Calculated properties

| Compound | Symmetry | Functional | Result |
|---|---|---|---|
| BiO6Sr2V | Cmc21 | DFT-r2SCAN | optical dielectric constant 3.64; lattice contribution to the static dielectric constant 7.93; refractive index 1.91; Δn 0.159; reflectivity below the band gap 0.097; electronic polarizability 18.5 Å³ per formula unit |
| Br4NbOTl | C2 | DFT-HSE06 | optical dielectric constant 4.90; refractive index 2.21; Δn 0.311; reflectivity below the band gap 0.142; electronic polarizability 25.5 Å³ per formula unit |